{"compound": "Ga3PAs2", "space_group": "I-4m2", "method": "HSE06", "theoretical minimum direct energy gap [eV]": 1.725}